## 4H-carborundum, substitutional F on the C site, at the 2b Wyckoff position with 4 Si nearest neighbours, average distance 1.88 Å
DFT-r2SCAN results
distance from the F atom to its nearest neighbour, Si (charge +2): 1.87 Å
displacement of the F atom from the lattice site (charge +2): 0.42 Å
distance from the F atom to its nearest neighbour, Si (charge +1): 1.76 Å
displacement of the F atom from the lattice site (charge +1): 0.79 Å
distance from the F atom to its nearest neighbour, Si (charge 0): 1.68 Å
displacement of the F atom from the lattice site (charge 0): 0.77 Å